r2SCAN meta-GGA run on InGaZnO4 (amorphous, low density, 4.75 g/cm³), O atom (bonded to 2 Ga and 1 Zn; 2.87 Å from the defect) at interstitial H (charge -1; as a hydroxyl; nearest metals Zn at 2.4 Å, In at 2.7 Å, Ga at 3.0 Å, Zn at 3.4 Å and Zn at 4.0 Å) (remark: not checked against measurements; a learned potential made the glass; metals trap two of the electrons, and in HSE06 such forms are almost never as stable as charge +1; includes a lasting rearrangement of the glass; without the cell's charged background, about 0.2 eV higher per unit of positive charge; with the core hole its sign may differ) finished: initial-state O 1s core-level binding energy shift relative to the O average in the defect-free film = 0.42 eV, O 1s binding energy shift without final-state effects, relative to the same atom in the absence of the defect = 0.00 eV